First-principles data

With LDA, we obtain for Te [No. 152] a computed band gap of 0.40 eV. Experiment gives it a band gap of 0.32 eV (298 K). Calculations on HgMn₂Zn₂STe₄ [No. 1] with B1WC yield a computed band gap of 1.28 eV. Calculations on La₂Ni₄P₃ [No. 119] with HISS+SOC yield a computed band gap of 0.00 eV. With HSE06, we obtain for NaAgGa₂Se₄ [No. 121] a computed band gap of 1.48 eV. Calculations on Ga₃PAs₂ [No. 119] with evGW0@r²SCAN yield a computed band gap of 2.01 eV. With DD-r²SCANH, we obtain for Sr₂HfSnO₆ [No. 225] (pressurized to 10 GPa) a computed band gap of 7.53 eV. Calculations on FeB [No. 62] (+−+− spin arrangement) with HSE06 yield a computed band gap of 0.00 eV. Experiment gives FeB (Pnma) a band gap of 0 eV (a metal, no gap). With HSE06, we obtain for ordered Mg₀.₅Zn₀.₅Na₂SiSe₄ [No. 38] (pressurized to 3 GPa) a computed band gap of 2.39 eV.